Calculated properties

* HfNiGe2 [P4/nmm]: r²SCAN lattice constant a 3.793 Å, lattice constant c 8.777 Å
* alpha-cristobalite GeO2 [P41212], tin incorporated on the germanium sublattice, substitution level 1/8: r²SCAN lattice constant a 5.026 Å, lattice constant c 7.246 Å, mean distance from the doped site to its 4 nearest neighbours 1.939 Å, change in volume per atom 3.623 %
* tetragonal MgAg2Zn intermetallic [P4/mmm]: GGA-PBEsol lattice constant a 4.331 Å, lattice constant c 3.470 Å, density 7.792 g/cm³, mean distance to the nearest neighbour 2.775 Å, mean distance from Ag to its 12 nearest neighbours 2.871 Å
* monoclinic KBi2NbO6 (potassium bismuth niobium oxide) [C2/c]: GGA-PBEsol lattice constant a 10.78 Å, lattice constant b 10.02 Å, lattice constant c 6.254 Å
* Y2CuAl7 [P4mm]: r²SCAN lattice constant a 4.142 Å, lattice constant c 10.98 Å
* monoclinic TiCl2 (titanium chloride) [Cm]: HSE06+D3 lattice constant a 5.577 Å, lattice constant b 3.219 Å, lattice constant c 6.637 Å, density 3.450 g/cm³, mean distance to the nearest neighbour 2.435 Å, mean distance from Cl to its 3 nearest neighbours 2.435 Å; vs observed: TiCl2 (CdI2 type, high-temperature modification, P-3m1): density = 3.15 g/cm³ (powder, X-ray density)
* tetragonal Cd4AsSe2I [I-42m], antimony incorporated on the selenium sublattice, substitution level 1/8: r²SCAN lattice constant a 6.270 Å, lattice constant c 12.80 Å, mean distance from the doped site to its 4 nearest neighbours 2.769 Å, change in volume per atom 1.026 %
* tetragonal K2UO4 (potassium uranium oxide) [I4/mmm], vanadium incorporated on the uranium sublattice, with 11.1% vanadium: GGA-PBEsol lattice constant a 4.334 Å, lattice constant c 13.04 Å, mean distance from the doped site to its 6 nearest neighbours 2.084 Å, change in volume per atom -0.273 %